MFM capacitor at V = 0 (film: Pca21 Hf0.5Zr0.5O2 (001), both electrodes: W (110)), 8 cation planes, ordered alloy, bcc W strained to the film, abrupt single-domain model, polarization relative to cubic fluorite, pointing from bottom to top, one extra O atom between cation planes 7 and 8 from the bottom, one per 79 Å², neutral cell by RPBE on r2SCAN+rVV10 geometries (remark: not checked against measurements) => formation energy of the added O (relative to O2 at 0 K, uncorrected) -1.75 eV